VZnGa₂ (I4̄m2, no. 119), (100) surface, 5.4 Å thin film; PET-OMat-S (machine-learned potential); specific surface energy 1.50 J/m2
Hf2TaS4Se2 (P-3m1), As substituting for S (site 2 of 2), 1 in 16; r2SCAN+D3(BJ) (remark: doubtful); substitution energy 2.73 eV
B11 TiAu (P4/nmm, no. 129), Ga_Ti defect, 1 of 16 replaced; DFT (r2SCAN); lattice parameter along the a axis 3.317 Å; c-axis length 6.104 Å; average of the 14 shortest interatomic distances from the doping site 2.977 Å; relative change in volume per atom -0.215 %
Li2Ba2PSb (P-6m2); SCAN+rVV10; conduction-band effective mass 0.40 mₑ